We ran PBE on Li₂CdSiTe₄ in I4̄, tetragonal (+6.75% shear strain between [100] and [001]) (remark: doubtful) and found that its electron effective mass m* is 0.62 m₀.

We ran PBEsol on Sr₂HgB₂O₆ in R3̄m, rhombohedral (-3% biaxial strain in the (0001) plane) and found that its electron effective mass m* is 0.38 m₀.